* Cd4SSe2Te (P-4m2): r2SCAN meta-GGA formation energy per atom -0.70 eV/atom
* Ag2HgI4 (I-42m): BEEF-vdW formation energy per atom -0.45 eV/atom
* LiLaScCd (F-43m): PET-OMat-S (machine-learned potential) formation energy per atom -0.08 eV/atom
* MgZnGa (P6_3/mmc): PET-OMat-S (machine-learned potential) formation energy per atom -0.11 eV/atom